Calculated properties

Formula  Space group  System  Theory  Remark  Result  lab value
Co2NiCu5  I4/mmm, No. 139  -  r2SCAN  -  magnetic moment per atom 0.51 μB/atom  -
Mo2SSe2Te  P3m1, No. 156  using the Sn2SSe2Te cell parameters  HSE06  -  largest local magnetic moment (spin contribution) 2.061 μ_B  -
MoBa3O6  C2/m, No. 12  under biaxial strain of +1.5% in the (001) plane  HISS+SOC  -  computed band-gap energy 4.06 eV  -
CdS  P4_2/mnm, No. 136  uniaxially strained by -2.4% along [110]  PBEsol  doubtful  average high-frequency dielectric constant 5.960; directionally averaged long-wavelength refractive index 2.441  unstrained CdS (P63mc): refractive index 2.6 (single crystal, at luminescence light); unstrained CdS (wurtzite, P63mc): electronic permittivity 5.4
In2CaO4  Fd-3m, No. 227  using the CaY2O4 cell parameters  r²SCAN+D3(BJ)  -  static relative permittivity 11.4  -
BaLaCoO4  I4mm  -  PBEsol  -  magnetic moment per atom 0.35 μB/atom  -
Ta4Nb3  P6/mmm  -1.2% biaxial strain in the (0001) plane  LDA  -  density of electronic states g(E) within roughly 0.2 eV on either side of the Fermi level 0.914 states/eV per atom  -
PdNi3Ge2  P4mm  -  HSE06  doubtful: it includes the strain energy of another functional's geometry  ΔEf -0.42 eV/atom  -
AlY2Si2  Immm, No. 71  under biaxial strain of +0.5% in the (001) plane  HSE06  -  computed band-gap energy 0.00 eV  -
GaSiCN  P3m1  on the lattice of AlSiCN  PBEsol  without LO-TO splitting  top zone-centre optical mode 815 cm-1  -
ZnAgAu2  P4/mmm, No. 123  at 16 GPa  HISS  -  min. optical phonon freq. at Γ (imag. as negative) 84.38 cm-1  -
YPt3P  P4mm  -3% biaxial strain in the (001) plane  r²SCAN+SOC  -  density of electronic states g(E) within roughly 0.2 eV on either side of the Fermi level 0.372 states/eV per atom; strain energy Es 31.51 meV/atom; average in-plane stress (tensile positive) -10.47 GPa  -
InScY2N4  Cmmm, No. 65  uniaxially strained by -3% along [010]  HSE06  -  average volume per atom 13.1 Å^3/atom  -
MgCa2S3  P-3m1, No. 164  -  HSE06  -  computed band-gap energy 3.59 eV  -
AgRbCl2  P4/nmm, No. 129  -  RS-DDH  -  computed minimum direct energy gap 5.370 eV  -
AgKTe  P4/nmm, No. 129  -  HSE06  -  min. optical phonon freq. at Γ (imag. as negative) 32.59 cm-1  -
dehydroxylated pyrophyllite (Al2Si4O11)  P-1, No. 2  uniaxially strained by +0.75% along [010]  SevenNet-l3i5+D3(BJ) (machine-learned potential)  without LO-TO splitting  top zone-centre optical mode 1100 cm-1  -
Al2Ga3InP6  C222, No. 21  -  r2SCAN  without LO-TO splitting  top zone-centre optical mode 434 cm-1  -
ScAuSe2  R-3m  -  vdW-DF-cx  -  ΔEf -0.96 eV/atom  -
V5Ge  Cmmm, No. 65  at 15 GPa  AM05  -  density of electronic states g(E) within roughly 0.2 eV on either side of the Fermi level 0.867 states/eV per atom  -
3R-NbS2  -  shear strain of +0.75% between the [11-20] and [1-100] directions  HSE06+D3(BJ)  -  min. optical phonon freq. at Γ (imag. as negative) 237.3 cm-1  -
Bi2MgTe4  R-3m, No. 166  -  HSE06+D3(BJ)  -  computed band-gap energy 0.92 eV  -
Bi2SO6  C2/c, No. 15  -  r2SCAN  -  direction-averaged hole mass mh (harmonic mean) 1.350 m_0  -
CdPbF6  R-3  on the lattice of MgPbF6  TASK  -  computed band-gap energy 3.94 eV  -